{"formula": "tetragonal Ca1 Ir2 Zr1", "sg": "#123", "case": "(110) surface plane, 9.1 Å film", "xc": "HSE06", "remark": "doubtful", "average DOS within approximately ±0.2 eV of the Fermi level [states/eV per atom]": 0.586}
{"formula": "rhombohedral Al2 La2 Se1", "sg": "#166", "case": "(101̄1) surface plane, 14.9 Å film", "xc": "r²SCAN", "average DOS within approximately ±0.2 eV of the Fermi level [states/eV per atom]": 0.516}
{"formula": "tetragonal Co1 Fe6", "sg": "#139", "case": "(101) surface plane, 8.3 Å film", "xc": "BEEF-vdW", "average DOS within approximately ±0.2 eV of the Fermi level [states/eV per atom]": 0.916, "spin polarization near the Fermi level [%]": -48.08, "highest spin magnetic moment among all atomic sites [Bohr magnetons]": 2.920}
{"formula": "Fe4Ni3", "sg": "R3m", "case": "(11-20) surface, 4.9 Å film", "xc": "PBEsol", "average DOS within approximately ±0.2 eV of the Fermi level [states/eV per atom]": 1.128, "spin polarization near the Fermi level [%]": -63.59, "highest spin magnetic moment among all atomic sites [Bohr magnetons]": 2.933}